Computed values

1. CaSi/CdS (0001) interface: r2SCAN interface energy -1.11 J/m^2
2. RhSn/InGaAs2 (001) interface: r2SCAN interface energy 0.85 J/m^2
3. YC2/CdS (10-10) interface: r2SCAN interface energy -1.22 J/m^2
4. In/AlSb (110) interface: r2SCAN interface energy 0.26 J/m^2
5. Nb3Au2/CdZnTe2 (110) interface: r2SCAN interface energy 1.01 J/m^2
6. ErSi/AlN (0001) interface: r2SCAN interface energy 1.92 J/m^2
7. Ta5B6 on GaSb(110): r2SCAN interface energy 1.54 J/m^2
8. CaSi/Si (110) interface, with H segregated at the interface: r2SCAN interface energy 0.58 J/m^2